- Cs2MgSnSe2S2 (P-421m), (110) surface: r2SCAN+rVV10 IP 3.59 eV
- Zr3Re10N20 (Pnnm, No. 58): r²SCAN density 10.55 g/cm³, signed distance to the hull of all other phases (positive above) 1 meV/atom, cohesive energy 6.21 eV/atom, DOS at the Fermi level 0.11 per eV per atom
- Al5C3N (P63/mmc, No. 194): r2SCAN+rVV10 density 3.09 g/cm³, signed distance to the hull of all other phases (positive above) 46 meV/atom, cohesive energy 5.69 eV/atom; vs experimental value: Al5C3N (P63mc): density 3.039 g/cm³ (X-ray density, X-ray diffraction)
- Zr3Ge2As (I-4m2): r²SCAN enthalpy of formation -0.99 eV/atom
- Y8C3 (R-3m): a learned potential, on slabs that it relaxed and DFT didn't ⟨γ⟩_Wulff (MLIP-relaxed slabs, not DFT-relaxed) 1.15 J m⁻², area fraction of the dominant facet family in the Wulff shape (MLIP-relaxed slabs, no DFT relaxation) 57 %, flatness of the Wulff construction from slabs optimized with a machine-learned interatomic potential and not with DFT 1.24, elongation of the Wulff construction from slabs optimized with a machine learning interatomic potential but not with DFT 1, sphericity Ψ of the Wulff construction from slabs optimized with a machine-learned interatomic potential and not with DFT 0.91
- MnFeSi (101) (Pnma, No. 62): r²SCAN E_vac − EF 4.29 eV
- Sr3CuZn2Si3 (Cmcm), (001) surface: r²SCAN surface formation energy 1.10 J m⁻²
- CuO (copper monoxide) (P42/mmc, No. 131), (101) surface plane, on: cation: r²SCAN ΔE_ads(H2O) at a metal/metalloid cation site -1.10 eV
- GdMnSc22Te12Se24 (Pmm2, No. 25): r2SCAN+rVV10 V/N 26.6 Å^3/atom
- Ta4SbSe2 (I4/mmm, No. 139): r2SCAN+D4 calculated Eg 0.00 eV
- NiAs-type magnesium telluride: r²SCAN K0 50 GPa
- Zr4Mn3Fe3Co2 (110) (Amm2, No. 38): r²SCAN surface formation energy 2.20 J m⁻²